Relaxed structures from a DFT study of the reaction IrF6* → IrF5* + F* on Si-terminated IrSi(011) (axes b < a < c) precovered with 3.8 N(CH3)2 per nm²

They can include metastable forms and reference structures, such as a clean host or a free molecule. Learned potentials proposed many of the starting structures, and made any amorphous part.

A slab (C12H36Ir48N6Si48), relaxed in rev-vdW-DF2 with the first 48 atoms held:
150
Lattice="13.176 0 0 -5.5698 11.9409 0 0 0 25" pbc="T T F"
Si 6.923 2.416 6
Si -0.296 2.818 6
Si 2.237 5.401 6
Si 8.194 5.803 6
Si -2.449 8.386 6
Si 3.507 8.788 6
Si 6.04 11.371 6
Si -1.179 11.774 6
Ir 0.398 0.6 6.788
Ir 4.62 2.107 6.788
Ir 8.888 3.585 6.788
Ir -0.066 5.092 6.788
Ir 4.201 6.571 6.788
Ir 8.423 8.078 6.788
Ir -0.485 9.556 6.788
Ir 3.737 11.063 6.788
Ir 6.696 0.194 7.05
Ir 10.963 1.672 7.05
Ir 2.009 3.179 7.05
Ir 6.277 4.657 7.05
Ir -2.677 6.164 7.05
Ir 1.59 7.643 7.05
Ir 5.812 9.15 7.05
Ir -3.096 10.628 7.05
Si 2.703 0.961 7.837
Si 8.66 1.364 7.837
Si 11.193 3.947 7.837
Si 3.973 4.349 7.837
Si 6.506 6.932 7.837
Si -0.713 7.334 7.837
Si 1.82 9.917 7.837
Si 7.777 10.319 7.837
Si 12.434 0.724 8.916
Si 5.215 1.126 8.916
Si 7.747 3.709 8.916
Si 0.528 4.111 8.916
Si 3.061 6.694 8.916
Si 9.018 7.096 8.916
Si -1.625 9.68 8.916
Si 4.331 10.082 8.916
Ir 10.131 0.415 9.704
Ir 1.222 1.894 9.704
Ir 5.444 3.401 9.704
Ir 9.712 4.879 9.704
Ir 0.758 6.386 9.704
Ir 5.025 7.864 9.704
Ir -3.929 9.371 9.704
Ir 0.339 10.849 9.704
Ir 7.511 1.504 9.893
Ir -1.366 2.979 9.892
Ir 2.826 4.48 9.883
Ir 7.113 5.951 9.881
Ir -1.855 7.474 9.909
Ir 2.435 8.938 9.901
Ir 6.625 10.454 9.884
Ir -2.257 11.919 9.879
Si 3.506 2.262 10.715
Si 9.507 2.642 10.691
Si -1.178 5.254 10.73
Si 4.816 5.629 10.71
Si 7.302 8.24 10.718
Si 0.14 8.624 10.717
Si 2.613 11.231 10.712
Si -4.554 11.598 10.7
Si 0.147 2.095 11.931
Si 6.07 2.482 11.932
Si 8.578 5.09 11.875
Si 1.439 5.46 11.874
Si 3.945 8.057 11.936
Si -3.292 8.461 11.93
Si -0.75 11.042 11.922
Si 5.199 11.435 11.922
Ir 6.838 0.252 12.523
Ir 10.986 1.828 12.473
Ir 2.175 3.245 12.514
Ir 6.265 4.81 12.491
Ir 1.595 7.814 12.536
Ir 5.969 9.213 12.522
Ir -3.1 10.8 12.486
Ir -2.552 6.219 12.567
Ir 4.162 1.292 12.729
Ir 8.349 2.808 12.725
Ir 3.67 5.82 12.727
Ir 7.966 7.27 12.726
Ir -1.027 8.82 12.732
Ir 3.286 10.27 12.723
Ir 7.464 11.781 12.707
Ir -0.49 4.311 12.788
Si 10.329 3.977 13.363
Si -0.283 6.605 13.377
Si 9.042 0.605 13.615
Si 1.846 0.987 13.604
Si 4.36 3.595 13.619
Si 5.671 6.95 13.62
Si 8.179 9.567 13.606
Si 0.985 9.983 13.632
H 6.336 2.426 15.24
H -3.122 8.107 15.17
N 9.357 0.614 15.325
N 1.693 1.129 15.331
H -0.189 2.065 15.274
N 4.561 3.54 15.348
H 3.735 8.154 15.294
N 8.484 9.503 15.318
H 4.555 10.603 15.313
H 6.279 0.184 15.42
N 5.548 7.087 15.351
N 0.927 10.039 15.374
H 3.46 0.053 15.645
H 8.865 2.644 15.585
H 7.413 6.155 15.641
H 1.102 7.956 15.636
H 2.86 4.735 15.674
H 7.085 11.022 15.677
C -3.578 8.783 15.908
C 0.649 1.907 15.971
C 5.756 3.007 15.972
C 4.498 7.831 16.018
C 4.271 11.386 16.03
C 0.689 11.267 16.106
C 2.806 0.759 16.181
C 9.205 1.778 16.173
C 3.715 4.319 16.231
C 6.649 6.705 16.213
C 0.865 8.859 16.217
C 7.745 10.343 16.236
H 1.009 2.9 16.304
H -2.797 9.481 16.27
H 6.409 3.811 16.362
H 3.419 1.628 16.476
H 4.905 8.728 16.522
H -0.298 11.241 16.609
H 5.156 11.648 16.639
H 10.164 2.041 16.663
H 4.272 5.157 16.683
H 7.131 7.589 16.668
H -0.138 8.735 16.672
H 3.507 10.969 16.717
H 5.498 2.342 16.819
H 3.998 7.217 16.792
H 9.266 8.172 16.769
H 0.262 1.373 16.86
H 7.119 9.741 16.926
H -4.752 10.956 16.853
H 1.452 11.418 16.893
H 8.458 1.595 16.97
H 6.298 6.055 17.038
H 1.6 8.939 17.04
H 2.446 0.265 17.104
H 3.32 3.695 17.056
